First-principles data

Experimentally, unstrained MoN (phase not stated) has a band gap of 0 eV (a metal, no gap). We ran DFT-LDA on molybdenum mononitride [P6_3/mmc, hexagonal] (under uniaxial strain of +1.6% in the [1-100] direction) and found that its computed band gap is 0.00 eV.
When the manganese tin fluoride MnSnF6 [P-1, triclinic] is calculated with HSEsol, the computed band gap is 3.95 eV.
When triclinic CaGe2O5 (at p = 6 GPa) is calculated with DFT (PBEsol), the computed band gap is 2.88 eV.
We ran HSE12 on CO2 [P42/mnm] and found that its computed band gap is 8.84 eV.